DFT results

r2SCAN+rVV10 run on monoclinic Ba6As2PO (space group No. 14) finished: closest Ba–O contact distance = 2.72 angstrom, closest Ba–P contact distance = 3.08 angstrom, closest Ba–As contact distance = 3.30 angstrom
r²SCAN run on tetragonal Mg4PdAg3 (space group No. 123) finished: Pd 4d orbital occupancy per atom = 9.7, EF-referenced center of mass of the occupied Pd 4d partial DOS = -3.11 eV, Ag 4d orbital occupancy per atom = 9.9, EF-referenced center of mass of the occupied Ag 4d partial DOS = -5.38 eV